First-principles data

crystal  symmetry  system  functional  result
FeAlF5  Immm  (1 0 0) face, 3.6 Å film  vdW-DF-C09  VBM depth below vacuum 5.36 eV
Al4Ga2PAs2Sb3  Pm  -  LDA  formation energy from the elements -0.29 eV atom⁻¹